DFT results

| Crystal | Symmetry | Theory | Result |
|---|---|---|---|
| Hf2ZrTiN4 | Cm | DFT-PBE | shortest distance from Zr to its first shell of neighbours 2.240 Å; longest distance from Zr to its first shell of neighbours 2.328 Å |
| HfTiWN3 | P3m1 | PET-OMAD-S (machine-learned potential) | lowest optical phonon at the zone centre (negative if imaginary) 102.4 cm⁻¹ |